DFT results

## ZnTe (F-43m) with In on 1.56% of the Zn sites (2.8×10²⁰ cm⁻³), periodic array of neutral dopants, at the undoped r2SCAN+rVV10 lattice, no spin-orbit coupling
TASK on r2SCAN geometries results
remark: not checked against measurements
calculated mean energy of the minority-spin In s level in the gap (above the valence band edge): 2.62 eV
calculated bottom of the minority-spin In s level in the gap (above the valence band edge): 2.39 eV
calculated top of the minority-spin In s level in the gap (above the valence band edge): 2.67 eV
filling of the minority-spin In s level in the gap: 0.0 %
share on In of the minority-spin In s level in the gap: 35 %